Calculated properties

Task: estimate the SevenNet-l3i5 (machine-learned potential) result for Ba$_2$IrZnN in P4/mmm.
Answer: cell volume per atom 25.3 A^3/atom

Q: What does LDA (VWN) give for Cs$_3$RbSe$_2$ in P$\bar{4}$m2 (at a pressure of 0.5 GPa)?
A: The calculated min. direct gap is 1.579 eV.